{"compound": "AuCuSn2", "space_group": "#149", "system": "(11-20) surface plane, thickness t = 3.7 Å", "method": "PBEsol", "vacuum work function [eV]": 4.43}
{"compound": "Ta2W3", "space_group": "#69", "system": "(010) surface plane, thickness t = 9.1 Å", "method": "PBEsol", "DOS near EF (about ±0.2 eV) [states/eV per atom]": 0.707}
{"compound": "Zn4Se3Te", "space_group": "Amm2", "method": "optB88-vdW", "cell volume per atom [Å³ per atom]": 25.6}
{"compound": "PdTeSe", "space_group": "#156", "system": "(11-20) surface plane, thickness t = 5.9 Å", "method": "PET-OMAD-S (machine-learned potential)", "specific surface energy [J/m^2]": 0.69}
{"compound": "ordered Ga0.75Al0.25N", "space_group": "#8", "system": "(010) surface plane, thickness t = 7.9 Å", "method": "PBEsol", "specific surface energy [J/m^2]": 2.01}
{"compound": "ZrTiO4", "space_group": "P21", "system": "(100) surface, 9.9 Å film", "method": "SevenNet-l3i5+D3(BJ) (machine-learned potential)", "specific surface energy [J/m^2]": 1.53}
{"compound": "ordered Cd0.5Zn0.5Te", "space_group": "#160", "system": "(11-20) surface plane, thickness t = 6.8 Å", "method": "HSE06@PBE", "electron affinity [eV]": 3.49}
{"compound": "Ga2Al3P2As3", "space_group": "#8", "system": "(010) surface plane, thickness t = 7.9 Å", "method": "PET-OMat-S (machine-learned potential)", "specific surface energy [J/m^2]": 0.70}
{"compound": "La3Pt3Bi4", "space_group": "#220", "method": "r2SCAN", "length of lattice vector a [Å]": 10.23}
{"compound": "ordered Sn0.5Ge0.5O2", "space_group": "#71", "method": "PBE", "shear modulus (VRH average) [GPa]": 93.80, "Hill Young's modulus EH [GPa]": 239.5, "Poisson's ratio (Hill)": 0.277, "longitudinal wave velocity of the polycrystalline aggregate [km/s]": 6.933, "transverse elastic wave velocity in the polycrystal [km/s]": 3.852, "Debye characteristic temperature from elastic data [K]": 571.3}
{"compound": "rock-salt indium arsenide", "method": "PBE", "length of lattice vector a [Å]": 5.752, "calculated density [g/cm3]": 6.621, "mean NN distance [Å]": 2.876, "min. internuclear distance [Å]": 2.876, "measured": "InAs (sphalerite, F-43m): density 5.66 g/cm³"}
{"compound": "ordered Ta0.5Nb0.5C", "space_group": "#123", "method": "PET-OMat-S (machine-learned potential)", "heat of formation [eV/atom]": -0.58}
{"compound": "SnSi2", "space_group": "P-3m1", "system": "(11-20) surface, 4.1 Å film, hydrogen-capped", "method": "PBE", "distance between the slab's top and bottom atomic planes, not counting H [Å]": 2.226, "smallest separation between two non-hydrogen atoms [Å]": 2.357}
{"compound": "silica (SiO2)", "space_group": "#9", "system": "(010) surface plane, thickness t = 13.1 Å", "method": "rVV10", "calculated VBM–CBM gap [eV]": 1.54, "measured": "bulk SiO2 (amorphous, fused silica): band gap 8.9 eV"}
{"compound": "strontium sulfite (SrSO3)", "space_group": "#11", "system": "neutral missing O atom (VO) (site 1 of 2), relative to the pure elements, supercell of 30 atoms", "method": "SevenNet-0+D3(BJ) (machine-learned potential)", "E_form [eV]": 3.65}
{"compound": "HfSn4S10", "space_group": "#12", "system": "2D form, 1-layer-thick film", "method": "optB88-vdW", "remark": "doubtful: the k-mesh, or the interpolation on it, may be too coarse", "me* [m_0]": 0.74}